Al4 Ga1 In1 P6 in No. 21, +1.5% uniaxial strain parallel to [010] by DFT (PBEsol) → length of lattice vector a 5.510 angstrom, cell length b 16.79 angstrom, unit cell dimension c 5.511 angstrom, ρ_calc 3.116 g/cm3, average nearest-neighbor distance ⟨d_NN⟩ 2.383 angstrom, shortest In–neighbor distance in the first coordination shell 2.517 angstrom
Sc2O3 in R-3c by DFT (PBEsol) → length of lattice vector a 5.322 angstrom, unit cell dimension c 14.15 angstrom, ρ_calc 3.957 g/cm3, average nearest-neighbor distance ⟨d_NN⟩ 2.060 angstrom, shortest interatomic distance involving Sc 2.060 angstrom [experimental value: Sc2O3 (Ia-3): density = 3.86 g/cm³ (calculated theoretical (pore-free) density)]
ordered Hf0.25Zr0.75O2 in No. 115, biaxially strained by +1% in the (001) plane by DFT (PBEsol) → length of lattice vector a 3.614 angstrom, unit cell dimension c 10.29 angstrom, ρ_calc 7.170 g/cm3, average nearest-neighbor distance ⟨d_NN⟩ 2.081 angstrom, shortest O–neighbor distance in the first coordination shell 2.074 angstrom, longest O–neighbour distance in the first coordination sphere 2.084 angstrom
Nb1 O5 Ta1 in No. 6, biaxially strained by +1.2% in the (010) plane by DFT (PBE) → length of lattice vector a 3.913 angstrom, cell length b 3.868 angstrom, unit cell dimension c 6.923 angstrom, ρ_calc 5.832 g/cm3, average nearest-neighbor distance ⟨d_NN⟩ 1.931 angstrom, shortest Ta–neighbor distance in the first coordination shell 1.936 angstrom
alpha-copper indium diselenide by DFT (PBE) → length of lattice vector a 5.869 angstrom, unit cell dimension c 11.81 angstrom, ρ_calc 5.492 g/cm3, average nearest-neighbor distance ⟨d_NN⟩ 2.500 angstrom, shortest Cu–neighbor distance in the first coordination shell 2.449 angstrom, longest Cu–neighbour distance in the first coordination sphere 2.449 angstrom [experimental value: a = 5.785, c = 11.57 Å (chalcopyrite, 298 K), density = 5.77 g/cm³ (chalcopyrite)]
L10-ordered MnGa, external pressure of 3 GPa by DFT (PBE) → length of lattice vector a 2.703 angstrom, unit cell dimension c 3.616 angstrom, ρ_calc 7.837 g/cm3, average nearest-neighbor distance ⟨d_NN⟩ 2.631 angstrom, shortest Ga–neighbor distance in the first coordination shell 2.631 angstrom, longest Ga–neighbour distance in the first coordination sphere 2.703 angstrom
Fe1 Mn1 Ni6 in No. 123, +2.4% uniaxial strain parallel to [001] by DFT (PBE) → length of lattice vector a 4.986 angstrom, unit cell dimension c 3.647 angstrom, ρ_calc 8.478 g/cm3, average nearest-neighbor distance ⟨d_NN⟩ 2.482 angstrom, shortest Fe–neighbor distance in the first coordination shell 2.493 angstrom, longest Fe–neighbour distance in the first coordination sphere 2.525 angstrom
ordered InCl0.5I0.5 in No. 38 by rev-vdW-DF2 → length of lattice vector a 4.688 angstrom, cell length b 4.676 angstrom, unit cell dimension c 12.30 angstrom, ρ_calc 4.827 g/cm3, average nearest-neighbor distance ⟨d_NN⟩ 3.017 angstrom
ScNbSe4 in P-6m2 by PBE+D3(BJ) → length of lattice vector a 3.456 angstrom, unit cell dimension c 12.82 angstrom, ρ_calc 5.681 g/cm3, average nearest-neighbor distance ⟨d_NN⟩ 2.644 angstrom, shortest Sc–neighbor distance in the first coordination shell 2.686 angstrom, longest Sc–neighbour distance in the first coordination sphere 2.686 angstrom
Co1 Pd1 Ru2 Si8 in No. 160, external pressure of 3 GPa by DFT (PBEsol) → length of lattice vector a 3.762 angstrom, unit cell dimension c 41.55 angstrom, ρ_calc 5.792 g/cm3, average nearest-neighbor distance ⟨d_NN⟩ 2.361 angstrom, shortest Si–neighbor distance in the first coordination shell 2.221 angstrom, longest Si–neighbour distance in the first coordination sphere 2.706 angstrom
AgPd2AuIn2 in P3m1, -0.8% biaxial strain in the (11-20) plane by DFT (PBEsol) → length of lattice vector a 4.548 angstrom, unit cell dimension c 5.625 angstrom, ρ_calc 12.21 g/cm3, average nearest-neighbor distance ⟨d_NN⟩ 2.751 angstrom, shortest Ag–neighbor distance in the first coordination shell 2.737 angstrom, longest Ag–neighbour distance in the first coordination sphere 3.359 angstrom
Ge1 N2 O1 Si1 in No. 8, biaxially strained by -0.8% in the (100) plane by DFT (PBE) → length of lattice vector a 5.709 angstrom, cell length b 9.126 angstrom, unit cell dimension c 5.010 angstrom, ρ_calc 3.683 g/cm3, average nearest-neighbor distance ⟨d_NN⟩ 1.727 angstrom, longest Ge–neighbour distance in the first coordination sphere 1.855 angstrom